Computed values

crystal, system, functional, quadrupole coupling eQVzz/h of ³³S [MHz], net spin on the atom (in its Voronoi cell) [electrons]
alpha-quartz silicon(IV) oxide, "B_Si–S_O complex, charge 0, spin 1/2, about C1 symmetry, nucleus: S with 1 Si at 2.09 Å, part of the defect and with the most spin", DD-PBE0 on HSE06 geometries, -43.2, 0.887